Calculations on Na$_{2}$Ca$_{3}$Br$_{6}$Cl$_{2}$ [R$\bar{3}$m, rhombohedral] with r2SCAN+rVV10 yield an elastic tensor component C$_{11}$ of 33.0 GPa, an elastic tensor component C$_{12}$ of 13.0 GPa, an elastic tensor component C$_{13}$ of 10.4 GPa, an elastic tensor component C$_{33}$ of 33.9 GPa, an elastic tensor component C$_{44}$ of 4.0 GPa and an elastic tensor component C$_{14}$ of -1.0 GPa.
With r2SCAN, we obtain for YCuSi3 [P2/m] a volume-specific absorption cross-section σ$_{abs}$/V of a small sphere in H₂O (400–700 nm) of 12 μm²/μm³ and a volume-specific absorption cross-section σ$_{abs}$/V of a small sphere in H₂O (700–1350 nm) of 4.5 μm²/μm³.
Calculations on AcSnH [Cmcm, orthorhombic] with r2SCAN yield a N(E$_{F}$) including spin-orbit coupling of 0.20 per eV per atom.
With r2SCAN, we obtain for La3RuC4 [C2/m] a reflectivity at 450 nm of 36 %, a reflectivity at 550 nm of 45 %, a reflectivity at 633 nm of 51 % and a reflectivity at 650 nm of 51 %.